Calculated properties

RuGa2 (space group Fddd, no. 70), pressure: 4.5 GPa by HSE → theoretical band-gap energy 0.59 eV [experimental value: RuGa2 (Fddd) at ambient pressure: optical gap = 0.85 eV (298 K)]
wurtzite Si0.5Ge0.5, pressure: 1.5 GPa by ωB97X → theoretical lowest direct bandgap 5.508 eV
Sr2Mg2HfScPt4 (space group C222, no. 21) by PBEsol+SOC → theoretical band-gap energy 0.00 eV
BaCu2Al (space group R-3m, no. 166) by vdW-DF2 → atomic volume 24.9 Å3/atom
AuNi2 (space group I4/mmm, no. 139) by HSE (remark: doubtful: the cell isn't fully relaxed) → theoretical band-gap energy 0.00 eV
In5PAsSb3 (space group Imm2, no. 44) by HSE → theoretical band-gap energy 0.30 eV
RbPbTlBr6 (space group P312, no. 149), (11-20)-plane biaxial strain: +0.75% by r²SCAN (remark: without LO-TO splitting) → maximum zone-center phonon frequency (no LO-TO splitting) 145 cm-1
Ti2WC2 (space group R3m, no. 160) by rVV10 (remark: doubtful: it includes the strain energy of another functional's geometry) → formation energy per atom -0.61 eV per atom